PBEsol gives Cu2HfTe3 (No. 44) an electron effective mass m* of 0.75 mₑ.

LDA gives SrClI (No. 12) (on the lattice of CaClI) an electron effective mass m* of 0.62 mₑ.

PBEsol gives MgNa2SnTe4 (No. 82) an electron effective mass m* of 0.67 mₑ.

MS-PBEl predicts that HfTa2WO10 (P4) (at 10 GPa) has an electron effective mass m* of 1.99 mₑ.

GLLB-SC gives SnZrO3 (Amm2) (+0.5% biaxial strain in the (010) plane) an electron effective mass m* of 0.41 mₑ.

r2SCAN predicts that Mo4Te7Se (No. 8) (-1.2% biaxial strain in the (100) plane) (remark: doubtful) has an electron effective mass m* of 0.52 mₑ.

PBEsol gives MgPb2ZnS4 (No. 82) (remark: doubtful: the cell's symmetry or starting geometry may have kept it from a lower structure) an electron effective mass m* of 0.48 mₑ.

PBEsol+D3 predicts that 3R-copper indium oxide (remark: doubtful: the gap is so narrow that the bands may be inverted) has an electron effective mass m* of 0.45 mₑ.

LDA predicts that Mg2Zn3S4Te (R3m) (remark: doubtful: the gap is so narrow that the bands may be inverted) has an electron effective mass m* of 0.16 mₑ.

WC predicts that La2MoO6 (No. 121) (remark: doubtful) has an electron effective mass m* of 2.13 mₑ.

r2SCAN gives Mg6O5Se (C2/m) an electron effective mass m* of 0.31 mₑ.

mBEEF gives Sr2CdH6 (P-3m1) an electron effective mass m* of 0.37 mₑ.

r2SCAN gives MgPb3Se3Te (No. 25) (remark: doubtful) an electron effective mass m* of 0.15 mₑ.

r2SCAN predicts that PbHgSe2 (No. 156) has an electron effective mass m* of 0.15 mₑ.

r2SCAN+D3(BJ)+SOC predicts that Cu2HgSiSeS2Te (No. 8) (+2% uniaxial strain along [001]) has an electron effective mass m* of 0.15 mₑ.

r2SCAN gives rock-salt strontium sulfide an electron effective mass m* of 0.42 mₑ.

Measurements on unstrained Sb2Se3 (Pnma) find an electron mass of 2.2 m_e. HSE06+D3 predicts that orthorhombic antimony selenide (+4.5% shear strain between [001] and [010]) has an electron effective mass m* of 0.28 mₑ.

BEEF-vdW predicts that KHSe (No. 11) (remark: doubtful: it relaxed to a cell whose proportions differ from the given one's by over 8%) has an electron effective mass m* of 0.37 mₑ.

SOGGA gives La2YScO6 (No. 187) an electron effective mass m* of 0.52 mₑ.

r2SCAN+D3(BJ) predicts that C10H8FNO2S (P-1) (remark: doubtful) has an electron effective mass m* of 4.20 mₑ.

Measurements on unstrained ZnSe (zincblende, F-43m) find an electron mass of 0.14 m_e (300 K). optB88-vdW predicts that wurtzite ZnSe (P63mc) (-2.25% uniaxial strain along [1-100]) has an electron effective mass m* of 0.09 mₑ.

optB88-vdW gives CdBi2S4 (C2/m) an electron effective mass m* of 0.28 mₑ.

PBEsol gives HfTi7O16 (No. 1) (-1% uniaxial strain along [001]) an electron effective mass m* of 1.43 mₑ.

HSE06 gives Al3BN4 (No. 160) an electron effective mass m* of 0.38 mₑ.

r2SCAN+D3(BJ) gives BaBi2O4 (No. 166) an electron effective mass m* of 1.86 mₑ.

PBEsol predicts that Tl3WO3F3 (No. 146) has an electron effective mass m* of 0.76 mₑ.

TPSS gives CsAuS2 (No. 63) an electron effective mass m* of 0.75 mₑ.

PBEsol+D3 gives Zn2Si2P3Bi (No. 5) (remark: doubtful) an electron effective mass m* of 0.23 mₑ.

PBEsol gives Li5PS4Cl2 (No. 38) (-4.5% uniaxial strain along [010]) an electron effective mass m* of 1.20 mₑ.

r2SCAN predicts that ullmannite-type IrBiS (-3.6% uniaxial strain along [001], other dimensions held) has an electron effective mass m* of 0.42 mₑ.

r2SCAN gives BaZrN2 (P4/nmm) (-1.5% uniaxial strain along [001]) (remark: doubtful) an electron effective mass m* of 0.32 mₑ.

WC gives Al5PAs2Sb2 (I-4m2) an electron effective mass m* of 0.18 mₑ.